Computed values

We ran SCAN on Ta_Nb in WNbC (P4/nmm) (1 of 8 replaced) (remark: doubtful: it includes the strain energy of another functional's geometry) and found that its energy of substitution is -0.09 eV.
When the (110) surface plane of zinc-blende SnC (hydrogen-terminated film, 5.3 Å thick) is calculated with DFT-PBEsol, the calculated E_gap is 2.23 eV.
When an atomically thin sheet of SnTiS2Se2 (P2/m) (2-layer stack) is calculated with PBE+D3(BJ), the average nearest-neighbor distance ⟨dNN⟩ is 2.519 Å, the z_max − z_min of the atomic positions is 9.126 Å and the average interlayer spacing is 5.869 Å.
When the (0001) surface of hcp Co (P63/mmc) (5.9 Å film) is calculated with EAM (force field), the surface energy γ is 2.42 J/m^2. Experimentally, Co (β (HCP), P63/mmc) has a mean surface energy of 2.1 J/m².